NiO8Cl2, freestanding sheet, strained +1% along both in-plane axes by DFT-PBEsol → ionization potential 7.71 eV
ZrS2, sheet, +4.8% uniaxial strain in its plane, at right angles to a shortest lattice vector by revPBE → ionization potential 6.40 eV
MnSb2Se2Te2, sheet by DFT-PBE → ionization potential 4.98 eV
Bi2S3, sheet by PBE+D3 → ionization potential 6.43 eV
MoS2 (molybdenum disulphide), freestanding sheet, uniaxial strain εyy = -0.8%, y in-plane and ⊥ shortest lattice vector by DFT-HSE06 → ionization potential 6.33 eV
CdGeI4, freestanding sheet by DFT-HSE06 → ionization potential 6.29 eV
SnS2 (tin(IV) sulfide), freestanding sheet, strained +1.5% along both in-plane axes by rSCAN → ionization potential 7.30 eV
ordered WSe1.5S0.5, freestanding sheet by DFT-r2SCAN → ionization potential 5.43 eV
CdI2 (cadmium(II) iodide), freestanding sheet, strained +4% along both in-plane axes by DFT-PBE → ionization potential 6.63 eV
PtO2 (platinum(IV) oxide), freestanding sheet by DFT-PBEsol → ionization potential 6.93 eV
SnSSe, sheet by DFT-PBEsol (remark: doubtful) → ionization potential 5.88 eV
HfSe2 (hafnium diselenide), freestanding sheet, strained -0.5% along both in-plane axes by BLYP → ionization potential 6.15 eV
VOCl (vanadium(III) oxide chloride), freestanding sheet by DFT-r2SCAN → ionization potential 5.65 eV
BiSbSeTe2, freestanding sheet, uniaxial strain εyy = +1.6%, y in-plane and ⊥ shortest lattice vector by DFT-PBE (remark: doubtful) → ionization potential 5.30 eV
GaTe (gallium(II) telluride), freestanding sheet, strained +2% along both in-plane axes by DFT-PBE → ionization potential 5.24 eV
As2Te3 (arsenic tritelluride), freestanding sheet by DFT-PBEsol → ionization potential 4.74 eV
Mo2Te3S, sheet by PW91 (remark: doubtful) → ionization potential 4.77 eV
ordered SnS1.25Se0.75, freestanding sheet, uniaxial strain εyy = +1%, y in-plane and ⊥ shortest lattice vector by PW91 (remark: doubtful) → ionization potential 6.19 eV
Sc2SSe2, sheet by DFT-r2SCAN → ionization potential 6.77 eV
ordered Sn0.5Ge0.5S, freestanding sheet, uniaxial strain εyy = +0.75%, y in-plane and ⊥ shortest lattice vector by DFT-PBE → ionization potential 4.82 eV
ordered Sn0.5Ge0.5Bi2S4, freestanding sheet by PW91 → ionization potential 5.87 eV
GeWTe3, freestanding sheet, at the lattice parameters of GeCrTe3 by DFT-PBE → ionization potential 4.35 eV
Sn4Se4TeS3, sheet, on the lattice of Zr4Se4TeS3 by DFT-PBE → ionization potential 5.77 eV
ReVS4, freestanding sheet, at the lattice parameters of MoReS4 by DFT-PBE → ionization potential 5.59 eV
AlB3N2P2, freestanding sheet, strained -3% along both in-plane axes by DFT-PBEsol (remark: doubtful) → ionization potential 4.83 eV
BAs, sheet by DFT (LDA) → ionization potential 5.11 eV
WS2, sheet, +1% uniaxial strain along a shortest lattice vector by rSCAN → ionization potential 5.93 eV
Sn3CdO4, freestanding sheet, at the lattice parameters of PbSn3O4 by HSE06@PBE (remark: doubtful) → ionization potential 5.08 eV
ordered BiSbTe1.5Se1.5, freestanding sheet, strained +0.8% along both in-plane axes by DFT-PBEsol → ionization potential 5.41 eV
As4Se4BrClI2, sheet, +2.25% uniaxial strain along a shortest lattice vector by DFT-PBEsol → ionization potential 5.40 eV
InBiSnTe4, freestanding sheet by DFT-r2SCAN (remark: doubtful) → ionization potential 4.95 eV
TlI (thallium(I) iodide), freestanding sheet, strained +2% along both in-plane axes by HSE06@PBE → ionization potential 5.95 eV